At the PBEsol level, Nb10FeCo intermetallic (I4/mmm) shows a D(E) averaged from about 0.4 eV below to about 0.4 eV above E_F of 1.052 states/eV per atom, a spin polarisation near the Fermi level of 1.77 % and a maximum local spin moment of 0.734 Bohr magnetons.